Calculated properties

Within ωB97M-V/SMD//B3LYP-D4, the intermediate in the aqueous cleavage of the Sb-O bond of Sb(OH)2-OSb(OH)2 (a cluster model of the native oxide of a III-V compound of Sb) by H2O2 (keeping its O-O bond) (3 further explicit waters, etchant at 1 mol/L, associative path; at this point: adduct) is found to have a Wiberg bond index of the Sb–O bond to the leaving group of 0.26, a q_IAO(central Sb) of 1.59 e and an IAO atomic charge on the departing O atom of -0.88 e.
Within ωB97M-V/SMD//B3LYP-D4, the second intermediate in the aqueous cleavage of the Sb-O bond of Sb(OH)2-OSb(OH)2 (a cluster model of the native oxide of a III-V compound of Sb) by F⁻ (3 further explicit waters, etchant at 1 mol/L, associative path; at this point: adduct) is found to have a Wiberg bond index of the Sb–O bond to the leaving group of 0.26, a q_IAO(central Sb) of 1.61 e, an IAO atomic charge on the departing O atom of -0.88 e and a Sb-F Wiberg bond order (new bond) of 0.45.
Within ωB97M-V/SMD//B3LYP-D4, the first intermediate in the aqueous cleavage of the Sb-O bond of Sb(OH)2-OSb(OH)2 (a cluster model of the native oxide of a III-V compound of Sb) by HF with H3O⁺ (3 further explicit waters, etchant at 1 mol/L, its parts already together, associative path; at this point: adduct) is found to have a Wiberg bond index of the Sb–O bond to the leaving group of 0.67, a q_IAO(central Sb) of 1.66 e, an IAO atomic charge on the departing O atom of -0.96 e and a Sb-F Wiberg bond order (new bond) of 0.39.
the first transition state in the aqueous cleavage of the Sb-O bond of Sb(OH)2-OSb(OH)2 (a cluster model of the native oxide of a III-V compound of Sb) by H3PO4 (3 further explicit waters, etchant at 1 mol/L, associative path; at this point: Sb-O forms and H transfer) was studied in ωB97M-V/SMD//B3LYP-D4, where its Wiberg bond index of the Sb–O bond to the leaving group equals 0.58, its q_IAO(central Sb) equals 1.63 e, its IAO atomic charge on the departing O atom equals -0.88 e and its Wiberg bond index (WBI) for the incipient Sb–O bond equals 0.15.